DFT results

orthorhombic Mo2ReS8Ta (space group Imm2); PET-OMAD-S (machine-learned potential) (remark: doubtful: it includes the strain energy of another functional's geometry); ΔH_f -0.95 eV/atom
trigonal Mo3NbS5Se3 (space group P3m1); r²SCAN+D3(BJ); volume 19.2 Å3/atom
GeSnTe2, ultrathin sheet; PBE0@PBE; IP 4.99 eV
hexagonal O2Ti (space group P6222), -1.5% biaxial strain in the (11-20) plane; DFT-PBEsol; lowest Γ-point phonon frequency excluding acoustic modes (imaginary reported as negative) -48.01 cm^-1; average electronic part of the relative permittivity 3.663; directionally averaged long-wavelength refractive index 1.914 [experiment: unstrained O2Ti (phase not stated): refractive index = 2.9 (at 488 nm, 298 K); unstrained O2Ti (rutile, P42/mnm): electronic permittivity = 7 (single crystal, direction not clearly stated)]
rhombohedral CuIn (space group R-3m); MACE-MPA-0 (machine-learned potential); volume 18.6 Å3/atom
tetragonal CdLi (space group P4/mmm), on the lattice of LiZn; DFT-PBEsol; calculated electronic band gap 0.00 eV
orthorhombic NiS (space group Cmc21), on the lattice of MnS; DFT-PBEsol; mean distance to the closest neighbouring atom 2.298 Å; avg. NN distance at the Ni site (4 neighbors) 2.326 Å
trigonal Al5Ga3N8 (space group P3m1), P3m1 order with 12% unlike pairs; DFT-r2SCAN (remark: doubtful: it includes the strain energy of another functional's geometry); ΔH_f -1.31 eV/atom
rhombohedral HgS2Zn (space group R3m), +2% biaxial strain in the (0001) plane; DFT-PBE; volume 24.0 Å3/atom
trigonal Al3LaO6 (space group P3m1); DFT-r2SCAN; m_e* 1.46 mₑ
orthorhombic Nb2O8TaV (space group Cmm2); PET-OMat-S (machine-learned potential); bulk modulus B_0 180 GPa
monoclinic Mo4SeTe7 (space group Pm); WC (remark: doubtful: it includes the strain energy of another functional's geometry); ΔH_f -0.34 eV/atom